Computed values

Calculations on ScTiIr (P-62m, No. 189) with r2SCAN yield a resistivity times mean free path along worst axis of 24.4 ×10⁻¹⁶ Ω m².
With r2SCAN, we obtain for Na2BeGeSe4 (I-4) an energy above hull of 17 meV/atom, a cohesive energy of 3.39 eV/atom and a density of 3.81 g/cm³.
With r²SCAN+rVV10, we obtain for Ba2Cu2Se2S (C2/m, No. 12) a volume of 24 Å³/atom.
Calculations on CsRbGd2O4 (P-6m2) with r2SCAN yield a theoretical band gap of 3.4 eV.
With HSE06, we obtain for nepheline (K0.25Na0.75AlSiO4) a theoretical least direct gap of 6.47 eV and a theoretical band gap with spin-orbit coupling of 6.46 eV.
Calculations on Y6SnP2Se3 (C2/m, No. 12) with r2SCAN yield a states at Fermi level with spin-orbit coupling of 0.32 per eV per atom.
Calculations on RbNaCe2S4 (Imma) with r²SCAN+rVV10 yield a mean electron mass of 0.99 m_e.
Calculations on Hf2ZrNi2Pd2P4 (Pm, No. 6) with r2SCAN yield a permittivity at 633 nm (ε1) of 7.8 and a permittivity at 633 nm (ε2) of 22.
Calculations on Ti6CuSb2 (P-62m, No. 189) with r2SCAN yield a resistivity times mean free path along worst axis of 66.5 ×10⁻¹⁶ Ω m².
Calculations on C4H14CdCl4N2 (P2_1/c, No. 14) with r²SCAN+rVV10 shifted to the HSE06 gap yield a refractive index at 589 nm (at 6° from c) of 1.72, a refractive index at 589 nm (nearly perpendicular to the bc plane) of 1.73 and a refractive index at 589 nm (along b) of 1.75.
Calculations on C5H5N3O4 (P2_1/c, No. 14) with r²SCAN+rVV10 yield a nearest neighbours (H–N) of 1.03 Å, a nearest neighbours (C–H) of 1.08 Å, a nearest neighbours (C–O) of 1.22 Å, a nearest neighbours (O–N) of 1.23 Å, a nearest neighbours (C–N) of 1.33 Å and a nearest neighbours (C–C) of 1.37 Å.
Calculations on Rb2CrSnCl6 (C2/m, No. 12) with HSE06 yield a sizes of the largest moments within atomic spheres (Cr) of 3.46 μB.
With r2SCAN, we obtain for HfZr2In (P4/mmm, No. 123) (remark: metallic, and in good metals electrons carry most of the heat) a bulk over shear modulus of 1.77, a longitudinal sound speed of 4.49 km/s, a transverse sound speed of 2.55 km/s, a mean sound speed of 2.84 km/s, a Debye temperature of 301 K and a minimum lattice thermal conductivity of 0.68 W/(m K).
With r2SCAN, we obtain for YFe4Ga (F-43m) a states at the Fermi level per eV per atom of its element (Y 4d) of 0.42, a states at the Fermi level per eV per atom of its element (Fe 3d) of 0.67, a states at the Fermi level per eV per atom of its element (Ga 4s) of 0.024 and a states at the Fermi level per eV per atom of its element (Ga 4p) of 0.44.
Calculations on zinc selenate (Pnma, No. 62) with r²SCAN shifted to the HSE06 gap yield an onset of direct absorption at 1 per μm of 5.29 eV, a theoretical onset above band gap of 0.79 eV, an onset of direct absorption at 10 per μm of 5.95 eV, a direct absorption at 589 nm of 0.00 per μm and an efficiency of an ideal solar cell 0.5 μm thick by direct absorption of 0.0 %.
Calculations on NaBaBSe3 (C2/m, No. 12) with r²SCAN+rVV10 yield an energy of formation of -1.3 eV/atom.